Computed values

Hf5Si3 (space group P63/mcm), Sn substituting for Si, 1 in 18
functional: r2SCAN meta-GGA
a-axis lattice constant: 7.890 Å
unit cell dimension c: 5.496 Å
avg. dopant–NN distance (11 neighbors): 2.960 Å
ΔV_atom/V_atom: 1.084 %

Fe₃Ni₅ (space group #65)
functional: r2SCAN meta-GGA
a-axis lattice constant: 7.062 Å
b-axis length: 7.110 Å
unit cell dimension c: 3.512 Å

Ta₃Ir₅ (space group #65)
functional: r2SCAN meta-GGA
a-axis lattice constant: 7.729 Å
b-axis length: 8.064 Å
unit cell dimension c: 3.964 Å

HfSnO4, (001) film, about 10 Å thick (on the ordered crystal's own axes)
functional: DFT (PBEsol)
a-axis lattice constant: 4.835 Å
b-axis length: 5.734 Å
mean nearest-neighbour (NN) spacing: 2.003 Å
thickness between the outermost atoms: 9.547 Å

CrPd₆In (space group #47), Mg dopant on an In site, 1 in 4
functional: DFT (PBEsol)
a-axis lattice constant: 3.895 Å
b-axis length: 3.901 Å
unit cell dimension c: 7.790 Å
avg. dopant–NN distance (12 neighbors): 2.785 Å
ΔV_atom/V_atom: -0.636 %

PtSTe (space group Pm), Sb substituting for Te (site 1 of 4), 1 in 8
functional: r2SCAN+D3(BJ)
a-axis lattice constant: 6.593 Å
b-axis length: 3.798 Å
unit cell dimension c: 10.26 Å
avg. dopant–NN distance (3 neighbors): 2.649 Å
ΔV_atom/V_atom: -2.060 %

CdZn₄Te₅ (space group #82)
functional: HSE06 hybrid DFT
a-axis lattice constant: 9.841 Å
unit cell dimension c: 6.232 Å
crystallographic density Dx: 5.569 g/cc
mean nearest-neighbour (NN) spacing: 2.680 Å
minimum atomic pair distance r_min: 2.663 Å

Mn₃Co₂Pt₃Ni₄ (space group #99)
functional: r2SCAN meta-GGA
a-axis lattice constant: 3.753 Å
unit cell dimension c: 10.86 Å